We ran DFT (PBEsol) on Ag2 Ga3 Y2 (space group #12) and found that its density of states within about 0.2 eV of the Fermi level is 0.428 states/eV per atom. When Mo1 S1 Se3 Sn1 (space group #6) is calculated with r²SCAN+rVV10, the density of states within about 0.2 eV of the Fermi level is 0.325 states/eV per atom, the shear modulus (Hill average) is 23.16 GPa, the Young's modulus (Hill average) is 57.40 GPa and the Poisson's ratio (Hill average) is 0.239. When Ba1 Ir1 Sr1 Zn6 (space group #156) is calculated with DFT (r2SCAN), the density of states within about 0.2 eV of the Fermi level is 0.448 states/eV per atom, the shear modulus (Hill average) is 16.28 GPa, the Young's modulus (Hill average) is 42.64 GPa, the elastic constant C11 is 49.63 GPa, the elastic constant C12 is 18.46 GPa and the elastic constant C13 is 38.12 GPa. When Au5 Bi1 Cu4 (space group #156) is calculated with BEEF-vdW, the density of states within about 0.2 eV of the Fermi level is 0.347 states/eV per atom. We ran DFT (PBEsol) on Mg4RhPd2Ag (space group R-3m) (+3% biaxial strain in the (11-20) plane) and found that its density of states within about 0.2 eV of the Fermi level is 0.416 states/eV per atom, its energy relative to the unstrained cell is 13.76 meV/atom and its mean in-plane stress, positive in tension is 4.376 GPa. When Pt1 Ru1 (space group #123) (shear strain of +3.38% between the [001] and [100] directions) is calculated with DFT (LDA), the density of states within about 0.2 eV of the Fermi level is 1.306 states/eV per atom, the mean Fermi velocity is 4.931 10⁵ m/s, the energy relative to the unstrained cell is 11.32 meV/atom and the shear stress is 7.577 GPa. We ran hybrid DFT (HSE06) on Pd2 Sn3 (space group #194) and found that its density of states within about 0.2 eV of the Fermi level is 0.267 states/eV per atom. When Ag6 Ti1 Y2 (space group #191) is calculated with DFT (LDA), the density of states within about 0.2 eV of the Fermi level is 0.943 states/eV per atom.